Computed values

AlBGaP₃ [C222₁] by PBEsol → hole mass (harmonic mean over directions) 0.310 m_e
Al₂NiTa [I4̄m2], -4.5% uniaxial strain along [001] by PBE → lattice constant a 3.870 Å, lattice constant c 7.800 Å, density 8.347 g/cm³, mean distance to the nearest neighbour 2.737 Å, shortest distance from Ta to its first shell of neighbours 2.737 Å, longest distance from Ta to its first shell of neighbours 2.747 Å
CCr₂MoN₂ [Amm2] by PBEsol → volume 8.6 Å³ per atom
FeO₆Sr₂Ti [Fm3̄m] by AM05 (remark: doubtful) → net moment 0.20 μB per atom